r²SCAN gives Be2SiON2 (Cmc21) a heat of formation of -1.90 eV per atom.
r²SCAN+D4 predicts that P4S3I2 (tetraphosphorus trisulfide diiodide) (P21/m) has a heat of formation of -0.12 eV per atom.
r²SCAN predicts that Gd2CuO4 (I4/mmm) has a heat of formation of -2.88 eV per atom.
r²SCAN predicts that PaRh3B (Pm-3m) has a heat of formation of -0.73 eV per atom.